Simulation summary

AuScS<sub>2</sub> (R-3m, no. 166), wavelength: 700, thickness: 2000, diameter: 50, bias: 3, gap: HSE06, bands: semilocal by a photodiode's simulation (drift-diffusion, with HSE06's gap and AMSET on r2SCAN's bands) (remark: for evenly absorbed light, since the calculation absorbs none) -> photodiode bandwidth 3.49 GHz, saturation current density 509.6 A/cm²
Ba5Sb4 (Cmce) by a photodiode's simulation (drift-diffusion, with HSE06's gap and carriers and r2SCAN+rVV10's spectrum) -> photodiode bandwidth 1.29 GHz, bandwidth-efficiency product 1.29 GHz, quantum efficiency at 850 nm 100 %
Hg<sub>2</sub>ZnS<sub>3</sub> (Cmc2<sub>1</sub>, no. 36) by a photodiode's simulation (drift-diffusion, with HSE06's gap and AMSET on r2SCAN's bands) -> photodiode bandwidth 11.88 GHz, bandwidth-efficiency product 11.88 GHz, saturation current density 645.7 A/cm², quantum efficiency at 355 nm 100 %
Aurivillius-phase Bi<sub>2</sub>W<sub>2</sub>O<sub>9</sub> (Pbcn, no. 60) by a photodiode's simulation (drift-diffusion, with HSE06's gap and AMSET on r2SCAN's bands) -> photodiode bandwidth 0.95 GHz, bandwidth-efficiency product 0.95 GHz, saturation current density 242.8 A/cm², quantum efficiency at 248 nm 100 %
HgCd<sub>2</sub>Te<sub>3</sub> (Imm2, no. 44) by a photodiode's simulation (drift-diffusion, with HSE06's gap and carriers and r2SCAN's spectrum) -> photodiode bandwidth 20.18 GHz, bandwidth-efficiency product 20.12 GHz, saturation current density 1819.6 A/cm², quantum efficiency at 850 nm 100 %
Na<sub>2</sub>CdGe<sub>2</sub>S<sub>6</sub> (Cc, no. 9), wavelength: 355, thickness: 2000, diameter: 80, bias: 5, gap: HSE06, bands: semilocal, hole mobility: 2 by a photodiode's simulation (drift-diffusion from r2SCAN+rVV10 and HSE06, with an input set by hand) (remark: with an input set by hand) -> photodiode bandwidth 0.31 GHz, quantum efficiency at 355 nm 55 %, bandwidth-efficiency product 0.17 GHz, saturation current density 75.3 A/cm²
SnAsSe (Pnna) by a photodiode's simulation (drift-diffusion, with HSE06's gap and AMSET on r2SCAN's bands) -> photodiode bandwidth 3.83 GHz, bandwidth-efficiency product 3.83 GHz, saturation current density 202.1 A/cm², quantum efficiency at 355 nm 100 %
TlNbCl6 (C2/c) by a photodiode's simulation (drift-diffusion, with HSE06's gap and AMSET on r2SCAN's bands) -> photodiode bandwidth 0.09 GHz, bandwidth-efficiency product 0.09 GHz, saturation current density 9.9 A/cm², quantum efficiency at 355 nm 100 %
CaIn<sub>2</sub>O<sub>4</sub> (Fd-3m, no. 227) by a photodiode's simulation (drift-diffusion, with HSE06's gap and AMSET on r2SCAN's bands) (remark: for evenly absorbed light, since the calculation absorbs none) -> photodiode bandwidth 0.66 GHz, saturation current density 106.2 A/cm²
Nb<sub>3</sub>Cl<sub>7</sub> (Cmce, no. 64) by a photodiode's simulation (drift-diffusion, with HSE06's gap and AMSET on r2SCAN's bands) -> photodiode bandwidth 0.04 GHz, bandwidth-efficiency product 0.04 GHz, saturation current density 1.24 A/cm², quantum efficiency at 355 nm 100 %
Ge<sub>3</sub>MoO<sub>6</sub> (C2/c, no. 15) by a photodiode's simulation (drift-diffusion, with HSE06's gap and AMSET on r2SCAN's bands) -> photodiode bandwidth 4.11 GHz, bandwidth-efficiency product 4.11 GHz, saturation current density 996.0 A/cm²
Cu<sub>2</sub>MgO<sub>4</sub> (I4<sub>1</sub>/amd, no. 141) by a photodiode's simulation (drift-diffusion, with HSE06's gap and AMSET on r2SCAN+U's bands) (remark: for evenly absorbed light, since the calculation absorbs none) -> photodiode bandwidth 0.33 GHz, saturation current density 58.0 A/cm²